DFT results

At the GGA-PBEsol level, Mg2Pb3Se3S2 in Imm2 (-0.75% uniaxial strain along [100]) shows a calculated smallest valence-to-conduction band gap at the same k-point of 0.839 eV. According to LDA, AgW in Pm-3m, no. 221 (at 3 GPa) has a calculated band gap of 0.00 eV. According to r²SCAN, Cr4BC in I422 has a near-Fermi-level density of states (DOS, window half-width ≈ 0.2 eV) of 0.772 states/eV per atom. At the HSE level, Ta<sub>2</sub>In<sub>4</sub>O<sub>11</sub> in P-1, no. 2 shows a calculated smallest valence-to-conduction band gap at the same k-point of 3.310 eV. According to r²SCAN, an atomically thin sheet of ZrHfS<sub>2</sub>Te<sub>2</sub> (uniaxial strain of +1.5% in the sheet plane, transverse to the shortest primitive vector) has a ΔE vs. the undeformed cell of 1.771 meV per atom and a uniaxial membrane stress (negative in compression) of 0.957 N/m. According to r2SCAN+rVV10, MnGeO<sub>2</sub> in Cmc2<sub>1</sub>, no. 36 has a cell volume per atom of 13.3 A^3/atom. According to r²SCAN, hexagonal-diamond Ge ([0001]–[1-100] shear strain: +4.5%) has a ΔE vs. the undeformed cell of 6.332 meV per atom and a shearing stress (τ) of 1.949 GPa. According to GGA-PBEsol, Lu2ZnNi2 in Immm (-1.5% uniaxial strain along [100]) has a cell volume per atom of 16.7 A^3/atom. At the HSE level, MgGaAlSe2TeS in P1 (P1 order with 67% unlike pairs) shows a density ρ of 3.928 g cm⁻³, a mean nearest-neighbor separation of 2.394 Å, a unit-cell edge length a of 6.749 Å, a unit cell dimension b of 8.316 Å and a unit-cell edge length c of 10.73 Å. According to GGA-PBEsol, tetragonal Cs₃TaSe₄ in I4̄2m (at 1.5 GPa) has a hole effective mass m<sub>h</sub>* harmonically averaged over directions of 1.579 m_e. At the WC level, La5As3 in P63/mcm shows a calculated band gap of 0.00 eV. According to HSE, SnFe<sub>2</sub> in P-3m1, no. 164 (ferromagnetically ordered) (remark: doubtful: it includes the strain energy of another functional's geometry) has a ΔH<sub>f</sub> of 0.24 eV per atom.